Ni1 Pd5 Sn8 (space group P1, no. 1)
functional: r2SCAN
density: 9.073 g/cc
average nearest-neighbor distance: 2.692 Å
lattice parameter along the a axis: 6.684 Å
unit cell dimension b: 6.883 Å
c-axis lattice parameter: 6.887 Å
average distance between Ni and its 8 nearest neighbours: 2.724 Å

(11-20)-oriented ordered Ba0.5Ca0.5AuAs surface (space group P-3m1, no. 164), 8.9 Å slab
functional: HSEsol+SOC
electron affinity χ: 3.23 eV